Task: estimate the PET-MAD-S 1.6 (machine-learned potential) result for HfZr4N5 in R-3m (+3% axial strain in the [0001] direction).
Answer: strain energy 8.383 meV atom⁻¹ and uniaxial stress (tension positive) 7.564 GPa

Task: estimate the HSE03 result for ZrSn3S8 in R-3m (-0.8% uniaxial strain along [0001]).
Answer: computed min. direct gap 1.416 eV

Q: What does DFT (PBEsol) give for InGaAl2N4 in P3m1 (+0.5% axial strain in the [1-100] direction)?
A: The volume per atom is 11.9 Å^3/atom.

Q: What does GFN1-xTB (tight binding) give for Ga3AlAs4 in Cm (+1% (001) biaxial strain, out-of-plane dimension fixed)?
A: The minimum optical phonon frequency ω_min at the Γ point (imaginary modes negative) is 47.77 1/cm.